The B-Be pair (B_{Ga}–Beᵢ) in α-GaN (charge 0, atom: Be with 2 N at 1.64 to 1.66 Å, 1 B at 2.00 Å and 1 Ga at 2.09 Å, part of the defect) was studied in HSE06 ΔSCF on r2SCAN geometries (remark: such values missed their lab check, which had only other elements), where its core-level Be 1s binding-energy shift (relative to Be on Ga's site at charge -1) equals -0.16 eV.